r²SCAN+rVV10 predicts that Zr<sub>5</sub>CuTe<sub>4</sub> (P-6m2) (remark: the magnetic order is undecided) has a maximum magnetic moment on an individual atom of 0.24 μ_B, a saturation magnetisation μ_0M_s of 0.06 T, an unsigned degree of spin polarisation at E<sub>F</sub> of 42 % and an E(lowest non-FM order) − E(FM) of 1 meV per magnetic atom.
r2SCAN meta-GGA gives Ti<sub>3</sub>Si (I-4) a maximum magnetic moment on an individual atom of 0.40 μ_B, a saturation magnetisation μ_0M_s of 0.00 T, an unsigned degree of spin polarisation at E<sub>F</sub> of 0.00 % and an E(lowest non-FM order) − E(FM) of -6 meV per magnetic atom.